1. GdCuW₂O₈ (P1̄, no. 2): r²SCAN other spins edge below the valence band top 0.00 eV, other spins edge above the conduction band bottom 0.01 eV
2. La₂RuIrB₂N₂ (P4̄m2, no. 115): r²SCAN permittivity at 633 nm (ε1) 2.0, permittivity at 633 nm (ε2) 11